DFT results

| Compound | Symmetry | Functional | Mean distance from Ta to its 2 nearest neighbours [Å] |
|---|---|---|---|
| monoclinic TaOBr2I | C2/m | r2SCAN+D3(BJ) | 1.925 |